According to r2SCAN on r2SCAN+rVV10 geometries, Si in place of Hf paired with a vacancy of O at the 180° domain wall on (100) in polar orthorhombic (Pca21) Hf0.5Zr0.5O2 (with the tetragonal pattern reversed and the polar layers in register, cations ordered in planes that alternate along c, charge 0, defect at (0, 0, 0) and (0.25, -0.25, 0.25) of the non-polar parent's cell, 3-fold O site, one defect per 51 Å² of wall, wall moving with oxygen crossing the cation plane) (remark: not checked against measurements) has an activation energy for motion of an equal area of pristine domain wall of 0.105 eV.